compound	symmetry	case	functional	remark	result
diamond cubic Si	#227	Au_{Si}–B_{Si} center, charge +1, spin 1/2, about C3v symmetry, nucleus: Si with 4 Si at 2.35 to 2.39 Å, 3.61 Å from the atom with the most spin, mean of 3 alike	DFT-HSE06	sensitive to the k-mesh	N↑ − N↓ in the atom's Voronoi cell 0.046 electrons; s-projected spin magnetization within the atom's PAW sphere 0.004 electrons; p-projected spin magnetization within the atom's PAW sphere 0.019 electrons; atomic d spin population ρ_d (PAW sphere) 0.001 electrons
α-quartz SiO2	-	C_{Si}–Sn_{Si} center, charge +1, spin 1/2, about C1 symmetry, nucleus: Sn with 4 O at 1.88 to 1.99 Å, part of the defect, 3.41 Å from the atom with the most spin	DFT-HSE06	-	N↑ − N↓ in the atom's Voronoi cell 0.000 electrons
baddeleyite-type HfO2	-	Si_{Hf}–V_{O} center, charge -1, spin 1/2, on the O site with 3 Hf at a mean 2.08 Å, about C1 symmetry, nucleus: Hf with 7 O at 2.03 to 2.25 Å, 3.41 Å from the atom with the most spin	DFT-HSE06	-	N↑ − N↓ in the atom's Voronoi cell 0.009 electrons; s-projected spin magnetization within the atom's PAW sphere 0.001 electrons; atomic d spin population ρ_d (PAW sphere) 0.009 electrons
4H-SiC	#186	C_{i}–O_{i} center, 4H polytype, charge +1, spin 1/2, about Cs symmetry, nucleus: Si with 3 C at 1.72 to 1.79 Å and 1 O at 1.74 Å, 1.72 Å from the atom with the most spin	DD-PBE0 on HSE06 geometries	-	N↑ − N↓ in the atom's Voronoi cell 0.015 electrons
beta-Si3N4	-	Fe_{i}, charge 0, spin 1, about S6 symmetry, nucleus: Fe with 6 N at 2.47 to 2.48 Å and 6 Si at 2.77 Å, part of the defect and with the most spin	PBEsol on HSE06 geometries	-	N↑ − N↓ in the atom's Voronoi cell 2.151 electrons